{"formula": "(V_O + 2H) defect near the interface of orthorhombic Hf0.5Zr0.5O2(100) on an amorphous Al2O3 layer", "case": "d_int = 0.0 Å (in a-Al2O3, from interface #1)", "xc": "HSE", "remark": "one site in one model; this method missed its lab check", "(+2/0) charge transition level above the VBM of orthorhombic Hf0.5Zr0.5O2 [eV]": 4.09}
{"formula": "Si_Hf near the o-Hf0.5Zr0.5O2(100)/a-SiO2 interface", "case": "6.3 Å into orthorhombic Hf0.5Zr0.5O2 from interface 1, site bonded to 7 O", "xc": "HISS", "remark": "one site in one model; a metastable level in HSE06; involves a charge at which the stack's own anions bond to each other; the same calculation in HSE06 missed its lab check", "(+2/+1) charge transition level above the VBM of orthorhombic Hf0.5Zr0.5O2 [eV]": 1.88}